Computed values

| Formula | Symmetry | Method | Formation energy [eV per atom] |
|---|---|---|---|
| ScLaBa2O5 | Ima2, #46 | r2SCAN | -3.33 |